## amorphous In-Ga-Zn oxide (In:Ga:Zn = 1:1:2), Ga atom (bonded to 4 O; 3.58 Å from the defect) at an O vacancy (charge 0; the missing O was bonded to 1 In and 3 Zn; nearest metals In at 1.6 Å, Zn at 1.8 Å, Zn at 2.3 Å, Zn at 2.4 Å and Ga at 3.6 Å)
LAK on r2SCAN geometries results
remark: such values missed their lab check; a learned potential made the glass
gallium-71 quadrupolar coupling C_Q: -17.6 MHz

## amorphous In-Ga-Zn oxide (In:Ga:Zn = 1:3:2), Ga atom (bonded to 4 O; 3.52 Å from the defect) at an O vacancy holding one H (charge -1; as H on metal; the missing O was bonded to 2 In and 1 Ga; nearest metals In at 1.4 Å, In at 1.8 Å, Ga at 2.3 Å, Zn at 3.4 Å and Zn at 3.4 Å)
HSE06 on r2SCAN geometries results
remark: such values missed their lab check; a learned potential made the glass; metals trap two of the electrons, and in HSE06 such forms are almost never as stable as charge +1
gallium-71 quadrupolar coupling C_Q: 8.6 MHz

## amorphous InGaZnO4 (cooled at 3 K/ps), Ga atom (bonded to 4 O; 3.46 Å from the defect) at an O vacancy holding one H (charge +1; as H on metal; the missing O was bonded to 2 In and 1 Zn; nearest metals Zn at 2.1 Å, In at 2.1 Å, In at 2.1 Å, Ga at 3.0 Å and Zn at 3.5 Å)
r2SCAN results
remark: such values missed their lab check; a learned potential made the glass
gallium-71 quadrupolar coupling C_Q: 17.4 MHz
η<sub>Q</sub>: 0.15

## amorphous phase of In-Ga-Zn-O with 2:1:1 cation stoichiometry, Ga atom (bonded to 4 O at 1.80 to 1.93 Å) (the lower in coupling of 2 such), defect-free, melt-quenched sample 6
LAK on r2SCAN geometries results
remark: such values missed their lab check; a learned potential made the glass
gallium-71 quadrupolar coupling C_Q: 24.4 MHz

## amorphous phase of In-Ga-Zn-O with 2:2:1 cation stoichiometry, Ga atom (bonded to 4 O; 2.86 Å from the defect) at interstitial H (charge +1; as a hydroxyl; nearest metals Zn at 2.3 Å, Zn at 2.5 Å, In at 2.7 Å, Ga at 2.9 Å and Ga at 3.0 Å)
LAK on r2SCAN geometries results
remark: such values missed their lab check; a learned potential made the glass; includes a lasting rearrangement of the glass
gallium-71 quadrupolar coupling C_Q: 21.5 MHz

## a-In-Ga-O (cation ratio In:Ga = 1:2), Ga atom (bonded to 5 O at 1.87 to 2.07 Å), defect-free, melt-quenched sample 1
r2SCAN results
remark: such values missed their lab check; a learned potential made the glass
gallium-71 quadrupolar coupling C_Q: 17.6 MHz
η<sub>Q</sub>: 0.48

## amorphous phase of In-Ga-Zn-O with 1:2:1 cation stoichiometry, Ga atom (bonded to 6 O at 1.93 to 2.09 Å), defect-free, melt-quenched sample 3
r2SCAN results
remark: such values missed their lab check; a learned potential made the glass
gallium-71 quadrupolar coupling C_Q: 17.1 MHz
η<sub>Q</sub>: 0.32

## amorphous Ga<sub>2</sub>O<sub>3</sub>, Ga atom (bonded to 5 O; to 4 O without the defect; 3.83 Å from the defect) at an O vacancy holding one H (charge -1; as H on metal; the missing O was bonded to 4 Ga; nearest metals Ga at 1.9 Å, Ga at 2.1 Å, Ga at 2.2 Å, Ga at 2.3 Å and Ga at 3.2 Å)
HSE06 on r2SCAN geometries results
remark: such values missed their lab check; a learned potential made the glass; metals trap two of the electrons, and in HSE06 such forms are almost never as stable as charge +1
gallium-71 quadrupolar coupling C_Q: -10.8 MHz